Crystal, Functional, Reactant Ga-P distance to the leaving group [Å], Total Wiberg-Mayer bond order to the dissociating ligand, Relaxed force constant of the bond that breaks [N/m], net charge on the dissociating ligand in the undissociated reactant from Bader analysis [e], Electronic dissociation energy to unrelaxed fragments [kJ/mol]
gas-phase reaction GaH3(PMe3) → GaH3 + PMe3, PBE0-D3(BJ), 2.427, 0.69, 85, 0.21, 142
gas-phase reaction GaEt3(PMe3) → GaEt3 + PMe3, PBE0-D3(BJ), 2.501, 0.59, 60, 0.18, 120